Crystal; Space group; Functional; Remark; Highest Γ-point phonon frequency [cm^-1]
Cd2Pb2SSe3; R3m, No. 160; SevenNet-l3i5 (machine-learned potential); without LO-TO splitting; 206